Compound  Space group  Case  Theory  Remark  Result
ZrNiBi (110)  No. 216  thickness t = 11.0 Å  HSE06  doubtful: it includes the strain energy of another functional's geometry  surface energy 0.97 J/m²
W2Mo (001)  No. 63  thickness t = 8.9 Å  PBEsol  doubtful  density of states within about 0.2 eV of the Fermi level 0.835 states/eV per atom
Pt5PbSi  No. 123  -  PBEsol  -  density of states within about 0.4 eV of the Fermi level 0.224 states/eV per atom
PtAg3 (11-20)  No. 166  thickness t = 7.0 Å  PBEsol  -  surface energy 1.48 J/m²
MgRh6Si4  No. 187  neutral Rh vacancy (V_Rh) (4-fold site), 33-atom supercell  mBEEF  -  density of states within about 0.4 eV of the Fermi level 0.339 states/eV per atom
Nb2WRuO8 (010)  No. 65  thickness t = 10.3 Å  PBEsol  -  surface energy 1.33 J/m²
Hf6FeGe2  No. 157  neutral Fe antisite on the Ge site (Fe_Ge), 27-atom simulation cell, with respect to the elemental phases  PET-OMat-S (machine-learned potential)  -  formation energy 1.90 eV
Si2CGe  No. 12  -  HSE06  -  calculated band gap 0.00 eV
orthorhombic AgInSe2 (100)  -  thickness t = 11.0 Å  r²SCAN  -  electron affinity 4.69 eV
ZrAgPdSn  No. 216  -  HSE06  doubtful  energy of mixing from ZrPd2Sn and ZrAg2Sn in the Fm-3m structure -31.76 meV/atom
NbRu2NiAl2 (010)  No. 38  thickness t = 8.4 Å  r2SCAN+rVV10  -  surface energy 2.42 J/m²
AuCuGa2O4  P-6m2  (11-20) surface, 6.0 Å film  r²SCAN  -  surface energy 1.07 J/m²
CuGeAsS (11-20)  No. 160  thickness t = 7.6 Å  HSE12s  -  calculated smallest direct gap 1.373 eV
Ti4Ru8SnGe3  No. 221  -  PET-MAD-S 1.6 (machine-learned potential)  -  volume 14.2 Å³ per atom
RbNa2TaSe4 (100)  No. 121  thickness t = 7.5 Å  r2SCAN+D3(BJ)  -  ionization energy 6.10 eV
Sc3Zn4Si2 (10-10)  No. 189  thickness t = 16.7 Å  r2SCAN+D3(BJ)-ATM  -  work function 3.38 eV
TiTa2NbC4  No. 160  neutral Nb antisite on the Ta site (Nb_Ta) (site 1 of 2), 32-atom simulation cell, with respect to the elemental phases  PBEsol  -  formation energy 0.09 eV
BaCu4As2  No. 166  Si on the As site (Si_As), 1/8 substitution  PBEsol  -  density of states within about 0.4 eV of the Fermi level 0.312 states/eV per atom
Pt5Ag3  No. 65  neutral Ag vacancy (V_Ag) (next to 4 Ag and 8 Pt), in the platinum-rich limit, using a cell of 32 atoms  r²SCAN  -  formation energy 0.96 eV
Mg6CrMnO8  No. 123  neutral Mg vacancy (V_Mg) (site 1 of 3), 32-atom supercell  PBEsol+DMFT  -  largest lasting moment of a d shell in the paramagnet 4.798 μB; largest instantaneous moment of a d shell 4.818 μB
W2B3 (100)  No. 44  thickness t = 7.6 Å  r²SCAN  -  work function 5.10 eV
TaNb3Co4  No. 6  -  HSE06  -  calculated band gap 0.00 eV
Nb2WCrC2  P4mm  (110) surface, 8.9 Å film  HISS  -  calculated band gap 0.00 eV
Zr4Ti7VMo4  No. 139  pair in the middle configuration  HISS  doubtful: it includes the strain energy of another functional's geometry  interaction energy of the pair (negative for attraction) 0.038 eV
Sr4SbP2  No. 122  neutral P antisite on the Sb site (P_Sb), 28-atom simulation cell, with respect to the elemental phases  r²SCAN  -  formation energy -0.15 eV
Mg2NiS4  Cmmm  -  BEEF-vdW  -  volume 19.0 Å³ per atom
CrIr2  No. 189  -  PBEsol  -  bulk modulus 352 GPa
ZnIn2SiN4  No. 42  -  r²SCAN  -  hole mass (harmonic mean over directions) 1.040 m_e
PdCu5Zn6  No. 12  -  LDA  -  density of states within about 0.4 eV of the Fermi level 0.282 states/eV per atom
SrGeN2 (001)  No. 14  thickness t = 10.5 Å  optB88-vdW  -  calculated band gap 1.44 eV
MgHf5N6 (010)  No. 12  thickness t = 9.5 Å  r²SCAN  -  density of states within about 0.2 eV of the Fermi level 0.393 states/eV per atom
InSn5 (010)  No. 65  thickness t = 21.6 Å  LDA  doubtful: it includes the strain energy of another functional's geometry  surface energy 0.67 J/m²